Simulation summary

Formula & Symmetry & Functional & DOS within ~0.4 eV of E$_F$ [states/eV per atom] \\
\hline
Sc6Bi2SbS3 & C2/m & DFT-LDA & 0.551 \\